When Ba2AsTe5 (space group Cm) is calculated with r2SCAN+rVV10, the calculated bandgap energy is 0.00 eV.
When C₆H₈FeKN₃O₁₀ (space group P2/c, monoclinic) is calculated with DFT-HSE06, the calculated bandgap energy is 1.56 eV.